1. NaP2BiSe6 (P21), (001) plane strained biaxially by -1%: PBE orientationally averaged effective hole mass (harmonic average) 1.379 m0, elastic strain energy 0.653 meV/atom, mean in-plane stress σ∥ (positive = tensile) -0.356 GPa
2. V2Al (P42/mnm): PET-OMat-S (machine-learned potential) V/N 14.0 A^3/atom
3. LiRhAl2 (Fm-3m), in the LiRhGa2 lattice: PBEsol bulk modulus K 127 GPa
4. BaSrTi2O6 (Pm), 6 GPa: PBEsol (remark: doubtful: the cell may not be fully relaxed) conduction-band effective mass 0.58 m0